Simulation summary

* antipolar orthorhombic (Pbca) HfO2 with Mg on 6.25% of the cation sites and compensating vacancies on 3.12% of the O sites, clamped to the polar phase's (111) plane at +2% biaxial strain, in its own lowest orientation, one quasi-random Hf30Mg2O62 cell: r2SCAN+rVV10 volume per cation 33.77 Å³, mean in-plane stress (tensile positive) 7.5 GPa
* isolated Sb adatom at the A-type step (square microfacet) of Zn(0001): transition-state theory on PBEsol with r2SCAN+rVV10's prefactor (remark: the same calculation in r2SCAN+rVV10 missed its lab check on barriers; only a scale, as the barrier is under 3 kT) hopping rate per path for step descent at 25 °C 1.7e+11 s⁻¹, hopping rate per path for step descent at 100 °C 2.8e+11 s⁻¹, hopping rate per path for step descent at 250 °C 5.1e+11 s⁻¹, hopping rate per path for step descent at 400 °C 7e+11 s⁻¹